Computed values

| formula | symmetry | functional | result |
|---|---|---|---|
| CeHICl | P-3m1, No. 164 | r2SCAN+rVV10 | abs(C$_Q$) for I 108 MHz; highest ν$_{NQR}$(I) 32.3 MHz; principal EFG component V$_{zz}$ at the Cl site -0.27 ×10²¹ V/m²; η of the EFG at Cl 0.00; abs(C$_Q$) for Cl 0.534 MHz; highest ν$_{NQR}$(Cl) 0.267 MHz |
| aluminum chromium sulfide Al$_2$CrS$_4$ | P-1, No. 2 | r2SCAN | magnetization M 0.0 μ_B/atom |